{"compound": "Ag2Na", "space_group": "No. 227", "method": "DFT-PBEsol", "lowest zone-center optical phonon frequency (negative if imaginary) [1/cm]": 64.61}
{"compound": "ruthenium metal (Ru)", "system": "-3.6% biaxial strain parallel to (11-20), zero out-of-plane strain", "method": "DFT-PBEsol", "lowest zone-center optical phonon frequency (negative if imaginary) [1/cm]": 228.5}
{"compound": "rock-salt SnTe", "space_group": "Fm-3m", "system": "+2.25% biaxial strain in the (0001) plane", "method": "DFT-PBEsol", "lowest zone-center optical phonon frequency (negative if imaginary) [1/cm]": -26.80}
{"compound": "Al5N4As", "space_group": "No. 82", "method": "DFT-r2SCAN", "lowest zone-center optical phonon frequency (negative if imaginary) [1/cm]": 208.6, "average ε_∞": 5.555, "orientationally averaged refractive index in the long-wavelength limit": 2.357}
{"compound": "InSc5N6", "space_group": "No. 10", "system": "-2% uniaxial deformation along [010]", "method": "DFT-PBE", "lowest zone-center optical phonon frequency (negative if imaginary) [1/cm]": 125.0}
{"compound": "delta-titanium dihydride", "space_group": "No. 225", "system": "+1.2% uniaxial deformation along [111]", "method": "PET-MAD-S 1.6 (machine-learned potential)", "lowest zone-center optical phonon frequency (negative if imaginary) [1/cm]": 1116}
{"compound": "YRbF4", "space_group": "No. 166", "method": "PET-MAD-S 1.6+D3(BJ) (machine-learned potential)", "lowest zone-center optical phonon frequency (negative if imaginary) [1/cm]": 74.16}
{"compound": "bismuth oxyselenide (Bi2O2Se)", "space_group": "No. 139", "system": "-4.5% [001] uniaxial strain, lateral dimensions fixed", "method": "PET-OMAD-S (machine-learned potential)", "lowest zone-center optical phonon frequency (negative if imaginary) [1/cm]": 69.88}
{"compound": "LiPbH3", "space_group": "Pm-3m", "method": "DFT-PBE", "lowest zone-center optical phonon frequency (negative if imaginary) [1/cm]": -367.6}
{"compound": "PtPdSi2", "space_group": "No. 11", "method": "PET-OMat-S (machine-learned potential)", "lowest zone-center optical phonon frequency (negative if imaginary) [1/cm]": 44.26}
{"compound": "AlIn2P3", "space_group": "No. 156", "system": "using the In2AlAs3 cell parameters", "method": "r2SCAN+rVV10", "lowest zone-center optical phonon frequency (negative if imaginary) [1/cm]": 55.80}
{"compound": "In3PAs2", "space_group": "P3m1", "system": "+2% uniaxial strain along [0001]", "method": "PET-OMat-S (machine-learned potential)", "lowest zone-center optical phonon frequency (negative if imaginary) [1/cm]": 41.36}